First-principles data

monoclinic K$_2$MgZnSTe$_2$ (Cm) | r2SCAN meta-GGA | average distance from the Mg site to the atoms in its nearest-neighbour shell 2.367 Å